First-principles data

We ran DFT-r2SCAN on InLaPd2 [R-3m] and found that its density of states within about 0.2 eV of the Fermi level is 0.515 states/eV per atom and its mean Fermi velocity is 6.020 10⁵ m/s.
We ran PBEsol+DMFT on L12 FeNi3 [Pm-3m] (+1.5% isotropic strain within the (111) plane) and found that its largest lasting moment of a d shell in the paramagnet is 2.597 μB and its largest instantaneous moment of a d shell is 2.797 μB.
We ran DFT-PBEsol on α-NiMoO4 [C2/m] and found that its mean electron effective mass is 1.82 electron masses.
When C2Ge2TaTi3 [Pmm2] (-1.6% [001] uniaxial strain) is calculated with PET-OMAD-S (machine-learned potential), the volume is 13.8 Å³ per atom.